## solid In2(NHtBu)2(NMe2)4, molecular solid, P21/c, 2 f.u. per primitive cell, assumed isostructural with the aluminum analogue
rev-vdW-DF2 results
remark: the real compound may be bridged, and far less volatile
⟨In–N⟩: 2.154 angstrom
shortest intermolecular d(C···H): 2.80 angstrom
nearest H–H distance between neighbouring molecules: 2.28 angstrom
shortest intermolecular d(N···H): 2.83 angstrom